First-principles data

VScO3 (P63mc) by r2SCAN+U → heat of formation -3.12 eV per atom
Li2NbF6 (P-31m) by r²SCAN → heat of formation -3.26 eV per atom